Simulation summary

When NaGeSiN₃ [Cm] is calculated with DFT-PBE, the average bond length from Na to its 4 closest atoms is 2.465 angstrom.